We ran CCSD(T)//ωB97X-D3(BJ) on the reaction CoHF₂(g) + e⁻ → CoF₂⁺(g) + H⁻(g) + e⁻ (remark: not checked against measurements; spin-contaminated) and found that its Eth (thermochemical, 0 K) is 11.75 eV. We ran harmonic transition-state theory on r2SCAN+rVV10//rev-vdW-DF2 on the conversion of adsorbed Al(C₂H₅)₃I and adsorbed TaI₄ into adsorbed Al(C₂H₅)₂I and adsorbed Ta(C₂H₅)I₄ on Al-terminated Al₃Ta(110) (remark: the same calculation in rev-vdW-DF2 missed its lab check on barriers) and found that its lg(kf/s⁻¹) at 200 °C, site-normalised, unit coverages is -4.6, its lg(kf/s⁻¹) at 300 °C, site-normalised, unit coverages is -1.8, its lg(kf/s⁻¹) at 400 °C, site-normalised, unit coverages is 0.2 and its base-10 logarithm of the per-site reverse rate constant in s⁻¹ at 300 °C and unit coverages is 1.9. We ran LAK on r2SCAN geometries on a Ga atom (bonded to 4 O at 1.84 to 1.90 Å) in InGaZnO₄ quenched into the amorphous state at 3 K ps⁻¹ (undefected host, quenched structure no. 5) (remark: such values missed their lab check; a learned potential made the glass) and found that its gallium-71 quadrupolar coupling C_Q is 17.8 MHz. We ran LAK on Cu2Al3 [P-3m1] (r2SCAN structure) and found that its resistivity–mean free path product for transport along a, constant-λ approximation is 13.4 ×10⁻¹⁶ Ω m², its product of bulk resistivity and electron mean free path for current along c, with constant mean free path is 15.3 ×10⁻¹⁶ Ω m² and its ratio λ/⟨σ⟩ of mean free path to direction-averaged conductivity (constant λ) is 14.0 ×10⁻¹⁶ Ω m². We ran r2SCAN+rVV10 on SiI₄ on H-covered Ru(0001) (θ_H = 1 ML, fcc hollows) (coverage 0.99 per nm², reacted: split into SiI3 (on Ru) and I (on Ru), 1 I-Si bond opened) (remark: not checked against measurements; other products may be lower) and found that its adsorption energy of the reacted state relative to the gas-phase molecule (negative if exothermic) is -1.12 eV. When tricarbonyl(2,3-dimethylbutadiene)ruthenium adsorbed on a full inhibitor layer of acetylacetone (enol) (bound by Hacac → C5H7O2* + ½ H2; 2.7 per nm²), less one molecule per cell, on bare Cu(111) (1.48 nm² cell) is calculated with r2SCAN+rVV10 (remark: not checked against measurements; the inhibitors move aside, over an unknown barrier), the molecular ΔE_ads (negative for binding) is -1.04 eV. When the etch step HBr(g) → Br (on 3 Ti) + H (on 3 Ti) (HBr breaking its H-Br bond) on clean (0001) surface of titanium (A = 1.19 nm² per surface cell) is calculated with rev-vdW-DF2//r2SCAN+rVV10 (remark: not checked against measurements; its electronic state is in doubt; r2SCAN+rVV10's magnetism here may be an artefact), the reaction energy from the separated reactants to the product is -3.64 eV. We ran ωB97M-V//ωB97X-D3(BJ) on gaseous Co(iPr-amd) (name: (N,N'-diisopropylacetamidinato)cobalt) and found that its change in cation energy upon geometry optimization from the neutral structure is -0.25 eV. We ran DFT (PBEsol) on randomly placed B atoms on Si sites in MoSi2 [I4/mmm] (5.8 per 100 lattice sites, or 9% of the Si sites) and found that its typical B–B NN distance is 2.98 Å, its typical dNN(B→Mo) is 2.46 Å, its typical dNN(B→Si) is 2.44 Å, its typical Mo–Mo NN distance is 3.14 Å, its typical dNN(Mo→Si) is 2.56 Å and its typical Si–Si NN distance is 2.58 Å. We ran r2SCAN meta-GGA on a Zn atom (neighbours O at 1.89, 2.00, 2.05 and 2.06 Å; nearest metal In at 2.77 Å; 2.06 Å from the defect) at an O vacancy (charge +1; the missing O was bonded to 2 In and 1 Zn; nearest metals In at 2.0 Å, Zn at 2.1 Å, In at 2.3 Å, In at 3.1 Å and Zn at 3.8 Å) in amorphous indium zinc oxide with an atomic In:Zn ratio of 1:1 (remark: a learned potential made the glass; it may ionize in a larger cell; this form is never the stable one in HSE06) and found that its s-projected atomic spin population (PAW sphere) is 0.000 electrons, its atomic p spin population (PAW sphere) is 0.001 electrons and its nd↑ − nd↓ in the atom's PAW sphere is 0.008 electrons. When a surface Rh atom (bonded to 9 Rh, and to N of the adsorbate; 0.1 Å above the adsorbate-free surface's top heavy atom; one of 4 alike) beside the adsorbed product of the step N2H4 → NH2* + NH2* (N2H4 dissociates at its N-N bond) on adsorbate-free Rh(111) (surface concentration Γ = 1.01 nm⁻²) is calculated with r2SCAN ΔSCF on r2SCAN+rVV10 geometries (remark: the product may have lower forms), the BE(Rh 3d5/2) relative to the Fermi edge with single-line experimental calibration is 307.15 eV, the Rh 3d5/2 binding energy shift relative to the substrate peak is -0.06 eV, the Rh 3d5/2 initial-state shift vs. the substrate line is -0.20 eV and the Rh 3d5/2 core-level shift from the substrate line (final-state part only) is 0.14 eV. When an O atom (of a hydroxyl; neighbours In at 2.13 Å (which has 5 O), In at 2.16 Å (6 O); H at 0.973 Å; 0.97 Å from the defect) at interstitial H (charge +1; as a hydroxyl; nearest metals In at 2.6 Å, In at 2.7 Å, Ga at 2.9 Å, In at 3.0 Å and Ga at 3.1 Å) in amorphous 3:1:2 indium-gallium-zinc oxide (1 eV line broadening, absolute energy scale set by the measured peak of ZnO) is calculated with LAK with a full core hole on r2SCAN geometries (remark: not checked against measurements; a learned potential made the glass), the height of the only peak in the O K-edge absorption cross-section is 1.45 Mb. When In_Ta substitutional defect in amorphous Ta₄N₅ (mean across local environments, one per site) is calculated with RPBE on r2SCAN geometries (remark: not checked against measurements; a learned potential made the glass), the substitution energy with bulk In and bulk Ta as reference states is 3.15 eV. When layered hexagonal (held flat) AlN with In on 8.33% of the cation sites (clamped to the wurtzite phase's (0001) plane at -2% biaxial strain, one quasi-random Al44In4N48 cell) is calculated with r2SCAN+rVV10 (remark: not checked against measurements), the a-axis length is 3.076 Å and the c is 4.667 Å. We ran r2SCAN+rVV10 on the reaction C2H2(g) → C2H2* (addition to dangling bonds; one C atom bonds to each site) at the two atoms of one dimer (bare Ge and bare Ge) on H-terminated Ge(001)-(2×1) except at the reaction site (lateral cell area of 2.56 nm²) and found that its zero-point energy correction to the activation energy from the adsorbed state is -0.02 eV, its ZPE contribution to the saddle-point energy relative to the separated reactants is 0.00 eV, its ZPE(adsorbed state before reaction) − ZPE(separated reactants) is 0.02 eV and its zero-point energy correction to the reaction energy from the separated reactants to the product is 0.12 eV. We ran HISS + one-dimensional multiphonon theory with HSE06 coupling on interstitial Fe (Feᵢ) in β-silicon nitride [P6₃/m, #176] (total magnetic moment 2 μB for q = 0 and 3 μB for q = -1, metastable configuration at q = 0) (remark: a lower electronic state was found; from an extrapolated curve; other routes probably dominate; depends on where the coupling is taken; such values missed their lab check badly, and real capture can be far faster) and found that its σp (direct multiphonon, 300 K, q = -1) is 6e-22 cm². When wurtzite GaN alloyed with Mg and W at 25% and 8.33% of the cation sites, respectively (cell and ions relaxed to zero stress, single Ga₃₂Mg₁₂W₄N₄₈ SQS cell) is calculated with DFT (PBEsol) (remark: not checked against measurements), the c-axis longitudinal speed of sound under open-circuit conditions is 6.84 km s⁻¹. When a free-standing rock-salt (Fm-3m) GaN(100) slab with 12 cation layers (pristine surface) is calculated with r2SCAN+rVV10 (remark: not checked against measurements; the k-mesh can miss a band edge), the electron affinity from the bulk CBM, averaged over both surfaces is 3.77 eV. We ran LAK on r2SCAN geometries on F-43m InAs containing 2.8×10²⁰ cm⁻³ of Zn_In defects (1.56% of In sites) (ordered doping with neutral centers, lattice parameters constrained to undoped r2SCAN+rVV10 values, excluding spin-orbit coupling) (remark: the same calculation in HSE06 missed its lab check) and found that its optical band gap widening of the undoped host with the same number of holes in the rigid-band model is 0.239 eV, its Drude effective mass for an equal density of holes in the rigid bands of the undoped host is 0.482 m0 and its bare plasma energy for the same number of holes in the rigid bands of the undoped host is 0.891 eV. We ran HSE06 on r2SCAN geometries on an O atom (neighbours Ga at 1.86 Å (which has 3 O), In at 2.10 Å (6 O), In at 2.18 Å (5 O); 3.17 Å from the defect) at an O vacancy holding one H (charge 0; as H on metal; the missing O was bonded to 1 In and 2 Ga; nearest metals Ga at 1.8 Å, Ga at 2.0 Å, In at 2.1 Å, Ga at 3.6 Å and Ga at 3.6 Å) in amorphous indium gallium oxide with an atomic In:Ga ratio of 1:5 (remark: a learned potential made the glass; it may ionize in a larger cell; this form is never the stable one in HSE06) and found that its s-projected atomic spin population (PAW sphere) is 0.008 electrons and its atomic p spin population (PAW sphere) is 0.073 electrons. We ran r2SCAN-D4//ωB97X-D3(BJ) on the product complex of the gas-phase silylation Ru(C2H5)Cp(CO)2 + SiH4 → Ru(C2H5)(SiH3)(CO)2 + CpH (singlet state) (remark: not checked against measurements) and found that its enthalpy at 298 K with respect to the infinitely separated reactants is 55.5 kJ mol⁻¹. When the reaction cyclo[C(CHCH)CHCHCHCH]* → cyclo[C(CHC)CHCHCHCH]* + H* on Al-terminated RuAl(100) is calculated with r2SCAN+rVV10//rev-vdW-DF2 (remark: the same calculation in rev-vdW-DF2 missed its lab check), the reaction barrier measured from the adsorbed reactant is 1.06 eV. We ran HSE06 hybrid DFT on Hf-site Sb (Sb_{Hf}) in tetragonal hafnium silicate (HfSiO₄) [I4₁/amd, #141] and found that its nearest-neighbour distance dNN of Sb (neighbour: O), charge +1 is 2.04 Å, its distance of the Sb atom from the lattice site, charge +1 is 0.00 Å, its nearest-neighbour distance dNN of Sb (neighbour: O), charge -1 is 2.22 Å and its distance of the Sb atom from the lattice site, charge -1 is 0.00 Å. We ran r2SCAN-D4//ωB97X-D3(BJ) on the gas-phase dissociative ionization e⁻ + GeHI → GeI⁺ + H + 2 e⁻ (remark: not checked against measurements) and found that its Eth (thermochemical, 0 K) is 9.96 eV.